* the reaction Ni(tmeda)Cl2(g) + SiH(CH3)3(g) → Ni(s) + SiCl2(g) + 7/2 C2H2(g) + 2 HCN(g) + 17/2 H2(g), tmeda: tetramethylethylenediamine: ωB97M-V with measured sublimation enthalpies (remark: this method missed its lab check) Δ_rH(298 K) 14.92 eV